Computed values

Within DFT-r2SCAN, interstitial Sb in ZrB2 (P6/mmm) (remark: not checked against measurements; may not be converged with the cell's size; it pushes an atom of B off its site) is found to have a heat of solution of Sb from bulk antimony of 12.76 eV.
interstitial O in the subsurface of Co/Si-terminated CoSi(100) (O adlayer at 5.1 at./nm² (4 at./cell), most weakly held atom buried at its energetically preferred site 2.15–4.3 Å down, rest of the layer still on the surface) was studied in r²SCAN+rVV10 on rescaled rev-vdW-DF2 geometries (remark: the same calculation in rev-vdW-DF2 missed its lab check on pure metals; the slab may have a lower magnetic state), where its relative energy (on-surface oxygen taken as zero) equals 3.16 eV.
Within r²SCAN on r²SCAN+rVV10 geometries, a surface O atom (bonded to 2 Hf, and to B of the adsorbate; 0.1 Å below the adsorbate-free surface's top heavy atom) beside intact adsorbed BCl3 on fluorinated m-HfO2(001) with 7.6 bridging F/nm² (areal coverage of 0.95 per square nanometer) (remark: one of several forms of this termination; the surface is metastable, as it has a lower form; partly dissociated, with a bond stretched by over 18%) is found to have a Bader charge on O in the ground state of -1.44 e and a Bader charge on O in the core-hole state, including the charge of the hole of -0.87 e.
A Zn atom (bonded to 4 O; 3.29 Å from the defect) at two interstitial H from a split H2 (charge 0; as one H on metal and a hydroxyl; the metals nearest to either H are Zn at 1.6 Å, Zn at 1.7 Å, Zn at 2.5 Å, Zn at 2.5 Å and In at 2.7 Å) in amorphous In-Zn oxide (In:Zn = 1:3) was studied in HSE06 on r²SCAN geometries (remark: such values missed their lab check; a learned potential made the glass; includes a lasting rearrangement of the glass), where its ⁶⁷Zn quadrupole coupling C_Q (eQV_zz/h) equals 21.4 MHz.
Within PBEsol on r²SCAN geometries, Au substituting for Cu in amorphous Cu50Zr50 (site average) (remark: not checked against measurements; a learned potential made the glass) is found to have a substitution energy relative to bulk Au and bulk Cu of -0.67 eV.
Zn at the Σ7 (111) twist grain boundary in fcc Cu (substituting for Cu, 0.86 solute atoms per nm²) was studied in r²SCAN + Landauer transport (remark: this method missed its lab check on pure metals' clean boundaries; the solute changed the boundary's structure; may not be converged), where its excess specific resistance relative to the clean boundary equals -0.007 fΩ m², its specific resistance (resistance × area) equals 0.0965 fΩ m², its average electron reflection coefficient equals 9.73 % and its area-normalized Landauer conductance equals 1.008 ×10¹⁵ S/m².
Within r²SCAN+rVV10, a single Co adatom on Ag(111) under 3% of biaxial compression is found to have a shortest distance to an Ag atom at the transition state of the lowest-barrier hop of 2.51 angstrom, an adatom height at the transition state of the easiest hop, relative to the clean surface's outermost atom of 1.92 angstrom, a net Bader charge at the saddle point of the lowest-energy hopping path of 0.22 e and an abs(μ_spin) on the adatom (Hirshfeld, easiest-hop saddle) of 2.16 μB.
Within DFT-r2SCAN, a Ga atom (bonded to 6 O; 3.46 Å from the defect) at an O vacancy holding one H (charge -1; as H on metal; the missing O was bonded to 2 Ga and 1 Zn; nearest metals Zn at 1.8 Å, Ga at 1.9 Å, Ga at 2.1 Å, Zn at 2.7 Å and Ga at 3.4 Å) in non-crystalline Ga-Zn oxide of metal composition Ga:Zn = 1:2 (remark: such values missed their lab check; a learned potential made the glass; metals trap two of the electrons, and in HSE06 such forms are almost never as stable as charge +1) is found to have a quadrupole interaction constant C_Q of the ⁷¹Ga nucleus of -14.8 MHz and an EFG asymmetry parameter η of 0.60.